| compound | system | theory | remark | a-axis high-frequency permittivity ε∞ | ε∞ along b | optical permittivity ε∞ along c |
|---|---|---|---|---|---|---|
| perovskite PrScO3 | stress-free, space group Pnma, pseudocubic axes a ≤ b ≤ c | PBEsol on r²SCAN+rVV10 geometries | this method missed its lab check | 4.85 | 5.07 | 5.07 |